First-principles data

monoclinic ZrO2 (P21/c), Y on Zr's site, charge 0, spin 1/2, about C1 symmetry, nucleus: Zr with 7 O at 2.06 to 2.19 Å, 2.19 Å from the atom with the most spin / HSE06 hybrid DFT (remark: a lower, rearranged state exists) / ⁹¹Zr nuclear quadrupole coupling constant (NQCC): -28.0 MHz / asymmetry of the EFG tensor: 0.58 / atomic spin population (Voronoi partitioning): -0.014 electrons / N_s↑ − N_s↓ in the atom's PAW sphere: -0.003 electrons / atomic p spin population ρ_p (PAW sphere): -0.001 electrons / d-projected spin magnetization within the atom's PAW sphere: -0.011 electrons